Simulation summary

formula, case, functional, remark, d_min(O–host) [angstrom], coordination number of O
excess oxygen atom in a-W39Si23N38, "model-averaged, top saddle of the lowest-energy percolating diffusion path", DFT-r2SCAN, a learned potential made the glass, 1.73, 3